{"compound": "Cu₂HgO₄", "space_group": "I4₁/a, #88", "system": "fluorine dopant on an oxygen site", "method": "HSE06", "charge-state transition level (0/+) referenced to the VBM [eV]": 0.75, "charge-state transition level (0/+) under the CBM [eV]": 0.85}